Task: estimate the r²SCAN result for Ti3GaAl2 [Cmmm].
Answer: reflectivity (450 nm) 49 %, reflectivity (550 nm) 49 %, reflectivity (633 nm) 49 % and reflectivity (650 nm) 50 %

Task: estimate the r²SCAN result for Ca2In3Ge2 [Cmmm].
Answer: reflectivity (450 nm) 57 %, reflectivity (550 nm) 66 %, reflectivity (633 nm) 70 % and reflectivity (650 nm) 70 %